DFT results

- monoclinic BaP2TeO8 (space group C2, monoclinic): r2SCAN magnetic moment per atom 0.00 μB/atom
- triclinic Li4Na2Br3Cl3 (space group P1, triclinic): r2SCAN mean atomic volume 24.9 A^3/atom
- Lu3Al2F15 (space group R-3c): r2SCAN ρ 4.87 g cm⁻³, energy above the convex hull of competing phases 42 meV/atom, cohesive energy E_c 5.81 eV per atom
- NiAs-type SnAu: PBEsol electrical resistivity of a square nanowire 8 nm wide at room temperature 23.9 micro-ohm cm
- monoclinic IrRuSb2 (space group P2_1/m, monoclinic): r2SCAN magnetic moment per atom 0.00 μB/atom
- orthorhombic Sn2La (space group Cmmm, orthorhombic), element: La: PBE main component V_zz of the lanthanum EFG tensor 3.87 10²¹ V/m², η_Q(La) 0.75, quadrupole coupling constant C_Q of ¹³⁹La 19.26 MHz, frequency of the ¹³⁹La ±5/2 ↔ ±7/2 NQR transition 3.88 MHz
- cubic InCdMgY (space group F-43m, cubic): r2SCAN intrinsic resistivity at 300 K 21.1 micro-ohm cm
- orthorhombic Sn2Y (space group Cmcm, orthorhombic): isotropic Eliashberg theory in r²SCAN isotropic Eliashberg T_c 0.3 K
- rhombohedral Li3Ge (space group R-3m, rhombohedral): r²SCAN, for the best-conducting or the mean polarisation (remark: above a zero of ε1 at 1.58 eV that is too damped to count) ħω_p of the lowest plasmon (most conductive polarisation or polarisation average) 13.55 eV
- monoclinic ZrO(OH)2·6H2O (space group Pm, monoclinic), non-spin-polarized: r²SCAN+rVV10 formation energy from the elements -1.35 eV per atom
- rhombohedral BiSb3O6 (space group R-3m, rhombohedral): HSE06 computed band gap E_g 3.65 eV
- tetragonal SrLi2Ge2 (space group I4/mmm, tetragonal): r2SCAN logarithmic average phonon frequency ω_log in r2SCAN 15.1 meV, λ⟨ω²⟩ (r2SCAN) 135 meV²